DFT results

| Compound | Case | Theory | Remark | Bulk-based EA of the positively polarized surface [eV] | Depth of the bulk conduction band minimum below the vacuum level of the negative polar face [eV] |
|---|---|---|---|---|---|
| unsupported 8-cation-layer (011) slab cleaved from ferroelectric o-ZrO$_{2}$ (Pca21) | polar axis c, bare | r²SCAN+rVV10 | not checked against measurements; it may have no barrier to the lower form; only metastable; the k-mesh can miss a band edge | 0.96 | 2.66 |